crystal	case	method	remark	result
α-cristobalite SiO2(101) with 4.9 F per nm²	etch step (*O)SiF3 + HF(g) + H2O(g) → *OH + H2O(g) + SiF4(g) (HF breaking the last Si-O back bond, with H2O as the proton's relay; once the site has reacted with 2 HF), 1.63 nm² cell	r2SCAN+rVV10	the saddle covers only a later part of the step	computed electronic gap of the thin slab model at the TS geometry, counting surface states 6.95 eV
otherwise H-terminated Si(001)-(2×1)	reaction Si3H8(g) → Si3H7* + H* (dissociative adsorption) at the two atoms of one dimer (bare Si and bare Si), 2.36 nm² cell	HSE06-D3(BJ)//r2SCAN+rVV10	its k-points omit Γ, so the gap may be too wide	computed energy gap of the unreacted thin slab including surface states 1.56 eV; vacuum-referenced highest occupied level of the unreacted slab -5.34 eV; slab LUMO energy relative to vacuum before the reaction step -3.78 eV; computed E<sub>gap</sub> (thin slab, incl. surface states, TS) 2.00 eV; computed HOMO–LUMO gap of the thin slab with adsorbed reaction products (including surface states) 2.41 eV
(110) surface of germanium with every outermost atom terminated by a single hydrogen atom	etch step (*Ge)(*GeH)2GeH + NH3(g) → (*Ge)(*GeH)GeH(NH2) + *GeH2 (NH3 breaking the Ge-Ge chain bond), 1.36 nm² cell	HSE06-D3(BJ)//r2SCAN+rVV10	its k-points omit Γ, so the gap may be too wide	computed E<sub>gap</sub> (thin slab, incl. surface states, before reaction) 2.47 eV; vacuum-aligned HOMO level of the starting slab -5.13 eV; lowest unoccupied level of the slab relative to the vacuum level before reaction -2.66 eV; computed electronic gap of the thin slab model at the TS geometry, counting surface states 2.43 eV; computed HOMO–LUMO gap of the thin slab with the reaction products adsorbed, including surface states 2.44 eV
amorphous Si3N4 with 4.3 NH2 and 4.3 NH per nm²	etch step (*N)3Si(NH2) + HF(g) + NH3(g) → (*N)2SiF(NH2) + *NH + NH3(g) (HF breaking the Si-N back bond, with NH3 as the proton's relay), at the Si that starts bonded to N at 1.72, N at 1.75, N at 1.77 and N at 1.77 Å, whose 1.77 Å bond breaks, 1.16 nm² cell	HSE06-D3(BJ)//r2SCAN+rVV10	its edge-sharing tetrahedra may be unusually reactive; one patch of a glass that a learned potential made; one site of one small amorphous model; the surface is metastable, as it has a lower form	computed band gap E<sub>g</sub> of the thin slab after reaction (surface states included, any gas-phase product removed) 4.52 eV; highest occupied eigenvalue of the reacted slab, referenced to the vacuum level, with no gas-phase products present -5.33 eV; lowest unoccupied energy level of the slab relative to vacuum after the reaction step and removal of any gaseous product -0.81 eV
fluorinated rutile GeO2(110), with 5.6 terminal F and 5.6 bridging F per nm²	etch step *GeF2 + HCl(g) → *GeF2-Cl + H (on 1 O) (HCl splitting its H-Cl bond), at a site with one Ge that starts bonded to O at 1.84, O at 1.84, O at 1.86, O at 1.86, F at 1.92 and F at 1.92 Å, 1.07 nm² cell	r2SCAN+rVV10	sensitive to the slab's thickness	computed E<sub>gap</sub> (thin slab, incl. surface states, before reaction) 2.75 eV; computed electronic gap of the thin slab model at the TS geometry, counting surface states 1.58 eV
clean Si(001)-2×1, strained by −3.0% in its plane	neutral C atom on Si's site, 2.22 nm² cell	HSE06-D3(BJ)//r2SCAN+rVV10	its k-points omit Γ, so the gap may be too wide	computed gap of the thin slab with its surface states (with C in the third atomic layer (between the dimer rows)) 1.06 eV; highest occupied level of the slab (with C in the third atomic layer (between the dimer rows), relative to vacuum) -5.49 eV; lowest unoccupied level of the slab (with C in the third atomic layer (between the dimer rows), relative to vacuum) -4.43 eV; computed gap of the thin slab with its surface states (with C in the fourth atomic layer (between the dimer rows)) 1.06 eV; highest occupied level of the slab (with C in the fourth atomic layer (between the dimer rows), relative to vacuum) -5.47 eV; lowest unoccupied level of the slab (with C in the fourth atomic layer (between the dimer rows), relative to vacuum) -4.41 eV
amorphous Si<sub>2</sub>N<sub>2</sub>O with 1.7 × 10¹⁴ NH<sub>2</sub>/cm², 3.4 × 10¹⁴ OH/cm² and 3.4 × 10¹⁴ NH/cm²	etch step (*NH)2(*O)Si(OH) + HF(g) → (*NH)2SiF(OH) + *OH (HF breaking the Si-O back bond, with a neighbouring group of the surface as the proton's relay), at the Si that starts bonded to O at 1.62, O at 1.66, N at 1.70 and N at 1.73 Å, whose 1.66 Å bond breaks, 1.18 nm² cell	HSE06-D3(BJ)//r2SCAN+rVV10	one patch of a glass that a learned potential made; one site of one small amorphous model; the surface is metastable, as it has a lower form	computed E<sub>gap</sub> (thin slab, incl. surface states, before reaction) 5.19 eV; vacuum-aligned HOMO level of the starting slab -6.25 eV; lowest unoccupied level of the slab relative to the vacuum level before reaction -1.06 eV
hydroxylated MgO(111), with 13.1 bridging OH per nm²	etch step *Mg + *OH + HCl(g) → *Mg-Cl + H2O(g) (HCl turning OH into H2O), 0.91 nm² cell	HSE06-D3(BJ)//r2SCAN+rVV10	-	computed E<sub>gap</sub> (thin slab, incl. surface states, before reaction) 3.80 eV; vacuum-aligned HOMO level of the starting slab -4.52 eV; lowest unoccupied level of the slab relative to the vacuum level before reaction -0.72 eV; computed band gap E<sub>g</sub> of the thin slab after reaction (surface states included, any gas-phase product removed) 3.87 eV; highest occupied eigenvalue of the reacted slab, referenced to the vacuum level, with no gas-phase products present -5.47 eV; lowest unoccupied energy level of the slab relative to vacuum after the reaction step and removal of any gaseous product -1.61 eV
Si0.5Ge0.5(100)-(2×1), with one H on each dimer atom	etch step (*Si)GeH3 + *Si-H → *Si + *Si + GeH4(g) (GeH4 leaving, with a neighbour's H; once the site has reacted with 2 H2), at the Ge that starts bonded to H at 1.53, H at 1.53, H at 1.54 and Si at 2.39 Å, whose 2.39 Å bond breaks, 1.22 nm² cell	HSE06-D3(BJ)//r2SCAN+rVV10	its k-points omit Γ, so the gap may be too wide; one random arrangement of the alloy	computed E<sub>gap</sub> (thin slab, incl. surface states, before reaction) 2.19 eV; vacuum-aligned HOMO level of the starting slab -5.31 eV; lowest unoccupied level of the slab relative to the vacuum level before reaction -3.12 eV; computed electronic gap of the thin slab model at the TS geometry, counting surface states 1.02 eV